Computed values

rhombohedral C3 Hf2 N1 Ti2 (R-3m) by PBE => theoretical electronic band gap 0.00 eV
tetragonal Hf1 O6 Zr2 (I4/mmm), P = 1.5 GPa by HSE06@PBE => theoretical electronic band gap 5.38 eV